First-principles data

| Formula | Functional | Remark | Log10 of the desorption rate constant in s⁻¹ (200 °C) | Log10 of the desorption rate constant in s⁻¹ (300 °C) | Log10 of the desorption rate constant in s⁻¹ (400 °C) |
|---|---|---|---|---|---|
| Si2H6 adsorbed on Si-terminated HfSi(210) (axes b < c < a) | detailed balance with unit sticking on optB88-vdW//rev-vdW-DF2 | the same calculation in rev-vdW-DF2 missed its lab check on binding energies | 0.7 | 3.6 | 5.7 |